Calculations on the gas-phase protolysis Ti(CH3O)Cl3 + CH3OH → Ti(CH3O)2Cl2 + HCl with ωB97X-D3(BJ) yield a distance between the newly bonded Ti and O atoms in the first product of 1.74 Å, a Mayer bond order of the first product's new titanium–oxygen bond of 1.09, a q_Hirshfeld(Ti) in product 1 of 0.55 e, a r(H–Cl) for the bond formed in the second product of 1.28 Å and a Mayer bond order between the newly bonded H and Cl atoms in the second product of 0.99. With DD-PBE0 + transition-state theory with r²SCAN prefactors, we obtain for H_i defect in amorphous In-Ga oxide, cation ratio In:Ga = 1:2 (180-atom sample no. 6) (remark: a learned potential made the glass; the activation energy is too high, to judge by measurements) a log10 of the defect diffusion coefficient in cm²/s for charge state +1 at 100 °C of -17.1. Calculations on migration of the S atom deeper into NbSi₂ at its Si-terminated (10-12) surface (1.0 S atoms/nm², from its most stable site on the surface to that up to 2.15 Å deep) with r²SCAN+rVV10 + harmonic transition-state theory on rescaled rev-vdW-DF2 geometries and vibrations (remark: not checked against measurements; a lower route may have been missed; rough, as the saddle is mainly a motion of other atoms; the saddle leads to a state with a displaced host atom) yield a decimal logarithm of the rate constant k in reciprocal seconds at 200 °C of -46.8, a decimal logarithm of the rate constant k in reciprocal seconds at 300 °C of -36.4 and a decimal logarithm of the rate constant k in reciprocal seconds at 400 °C of -29.1. With TASK on r²SCAN+rVV10 geometries, we obtain for hexagonal 2H-MoTe₂ (P63/mmc) with Te sites 1% occupied by F (2.6×10²⁰ dopants/cm³) (bulk layered crystal, periodic array of neutral dopants, at the undoped r2SCAN+rVV10 lattice, site symmetry m, no spin-orbit coupling) (remark: not checked against measurements; another form is close in energy, and other methods may prefer it) an rms electron–defect scattering matrix element of the dopant multiplied by supercell volume Ω, for q = 0.71 Å⁻¹ at 0.00 eV from the conduction band edge of 36 eV Å³. With r²SCAN+rVV10 on rev-vdW-DF2 geometries, we obtain for an ordered monolayer of the amine C4H11N (R-NH2 → RNH2*, R = butyl) on unfunctionalized NiAl(110) (4.33 molecules per nm², 1 per cell) (remark: not checked against measurements) a reaction energy per molecule relative to the uncoated surface and gas-phase molecules (negative = favorable) of -1.06 eV and a work function of the bare surface of 4.90 eV. Calculations on Sn on Ga's site next to W on In's site in InGaZnO4 (P2/m) (with its cations ordered, on the In site with 6 O neighbours at a mean 2.19 Å, net spin 1 μB at charge +3 and 2 μB at charge +2) with r²SCAN (remark: the same atoms are lower as another defect; the pair isn't bound at some charges; from an extrapolated curve; such values missed their lab check) yield a relaxation energy in charge state +2, from the equilibrium geometry of charge state +3 of 0.72 eV and a S_HR in charge state +2, from the geometry of charge state +3 of 19. Calculations on a Hf atom (bonded to 6 O at 1.98 to 2.69 Å and 1 F at 2.13 Å; bonded to the added F; 3.0 Å into the monoclinic HfO2(010) from the electrode's outer plane) at interstitial F (1.9 Å into the monoclinic HfO2(010) from the electrode's outer plane) in a stack of m-HfO₂(010) sandwiched by Pt(111) electrodes with r²SCAN (remark: one small model of the interface) yield a Bader atomic charge Q_B(Hf) in the electronic ground state of 2.70 e and an electron gain Δn at the core-hole site (bands within ~1 eV of E_F) of 0.09. With r²SCAN+rVV10, we obtain for SiMe3(NMe2) adsorbed on hydroxylated tetragonal SrTiO3(001), SrO-ended, with 3.3 OH that bridge two Sr and 3.3 lattice OH per nm² (coverage 0.83 per nm², intact) (remark: not checked against measurements; the real surface's reconstruction is left out; the surface is metastable, as it has a lower form; a bond of the surface opens) an adsorption energy (negative if bound) of -0.89 eV.